The (11-20) surface of PdCo [P-6m2] (9.3 Å thick film) was studied in GGA-PBE, where its net moment equals 1.12 μB per atom.
Within r²SCAN, Heusler SnRh2Mn [Fm-3m] is found to have a net moment of 1.26 μB per atom. When it is measured, the saturation moment per atom is 0.775 μB (Heusler, 5 K).
Within GGA-PBE, the (101) surface of Co2SrAs2 [I4/mmm] (3.8 Å thick film) is found to have a net moment of 0.40 μB per atom.
Within r²SCAN, the (101) surface of PaBr4 [I41/amd] (5.9 Å thick film) is found to have a net moment of 0.20 μB per atom.
The (10-10) surface of AgCo [R-3m] (4.7 Å thick film) was studied in DFT-LDA, where its net moment equals 0.88 μB per atom.
NiCoHfSi2 [I-4m2] was studied in GGA-PBE, where its net moment equals 0.15 μB per atom.
A slab cut parallel to the (001) plane of In (around 7 angstroms thick, outermost indium swapped out for iron) was studied in r²SCAN, where its net moment equals 1.38 μB per atom.
The (110) surface of FeAl [Pm-3m] (4.0 Å film) was studied in PW91, where its net moment equals 0.99 μB per atom.
Within LDA+U, a 2D sheet of CdCl2-type NiCl2 [R-3m] (thickness of 2 layers) is found to have a net moment of 0.67 μB per atom.
The (110) surface of VFe [Pm-3m] (6.0 Å film) was studied in DFT-LDA, where its net moment equals 0.00 μB per atom.
A slab cut parallel to the (100) plane of VO2 (ca. 11 Å thick) was studied in GGA-PBEsol, where its net moment equals 0.33 μB per atom.
Within GGA-PBEsol, the (100) surface of AlMnY [P4/nmm] (10.5 Å thick film) is found to have a net moment of 0.84 μB per atom.